First-principles data

the initial intermediate in aqueous-phase Mo–O bond breaking by HF2⁻ in the MoO2(OH)–OMoO2OH cluster model of MoO3 (6 further explicit waters, etchant at 1 mol/L, a path on which the metal first binds the new group; at this point: with the bond whole and a new group other than water on the metal) was studied in ωB97M-V/SMD//B3LYP-D4, where its Mo(central)–O(leaving) Wiberg index equals 0.70, its q_IAO(central Mo) equals 1.92 e, its q_IAO(leaving O) equals -0.82 e and its WBI(Mo–F, new bond) equals 0.56.